Simulation summary

Q: What does DFT (r2SCAN) give for zinc blende ZnO with Mg on 41.7% of the cation sites (stress-free, one quasi-random Zn28Mg20O48 cell) (remark: not checked against measurements)?
A: The lattice parameter a is 4.554 Å.

Task: estimate the PBE0-D4//rev-vdW-DF2 result for solid C2H4Cl6Ge2 (SMILES [Cl][Ge]([Cl])([Cl])[CH2][CH2][Ge]([Cl])([Cl])[Cl]) (molecular crystal, space group P21/c, 2 formula units per primitive cell, hypothetical packing copied from the Si analogue) (remark: the same calculation in rev-vdW-DF2 missed its lab check on differences between like compounds).
Answer: ΔE_sub (static, no vibrations) 92.6 kJ/mol, molar sublimation enthalpy Δ_subH_m(298 K) 88.1 kJ/mol and DFT-D4 dispersion term in the electronic sublimation energy 103.1 kJ/mol

Task: estimate the hybrid DFT (HSE06) result for Se on O's site in InGaZnO4 (space group P2/m) (Ga and Zn ordered in rows, charge +3, spin 1/2, on the O site with 1 Ga and 3 In at a mean 2.15 Å, about C1 symmetry, nucleus: Ga with 4 O at 1.81 to 1.93 Å and 1 Se at 2.63 Å, 2.63 Å from the atom with the most spin) (remark: this charge is never the stable one; the sign means little, as η is near 1).
Answer: CQ(⁶⁹Ga) 30.9 MHz and asymmetry of the EFG tensor 0.92

Q: What does DFT (r2SCAN) give for interstitial H in non-crystalline In-Ga oxide of metal ratio In:Ga = 1:5 (180-atom sample no. 7, Fermi level at the conduction band minimum, against ½H2) (remark: a learned potential made the glass; not checked against measurements; includes a lasting rearrangement of the glass)?
A: The formation energy of the charge -1 defect at its most stable site as an OH group with two electrons trapped alongside is 0.39 eV.